| Crystal | Space group | System | Functional | Remark | Work function φ [eV] |
|---|---|---|---|---|---|
| Zn2InAl2 | - | (100) film, about 10 Å thick (on the ordered crystal's own axes), with Mg for the outermost In | DFT-PBEsol | - | 4.39 |
| Y2Mo2Ge2C | C2/m | (100) surface, 4.6 Å film | DFT-PBEsol | - | 3.68 |
| AsTe2 | P-3m1 | (11-20) surface, 14.5 Å film | DFT-PBEsol | - | 4.81 |
| As2 Hf4 P1 Sb1 (11-20) | P-6m2 | 9.4 Å film | DFT-r2SCAN | - | 4.01 |
| Ag3 In1 Mg2 (010) | Cmmm | 6.9 Å film | DFT-HSE06 | - | 4.22 |
| Au1 Cu2 Zn1 | - | (100)-oriented film, about 8 Å thick, with Pd for the outermost Au | DFT-HSE06 | - | 4.39 |
| Fe1 Pt2 (001) | I4/mmm | 11.3 Å film | HSEsol | doubtful | 5.24 |
| Au3 Ca2 Pd2 (001) | C2/m | 12.8 Å film | HISS | - | 4.32 |